r2SCAN run on rhombohedral MnS3Ti [No. 148] finished: compression modulus = 79 GPa
r2SCAN run on TiPt5Zn2 [I4/mmm] finished: ρλ figure of merit along the worst transport axis = 15.1 ×10⁻¹⁶ Ω m²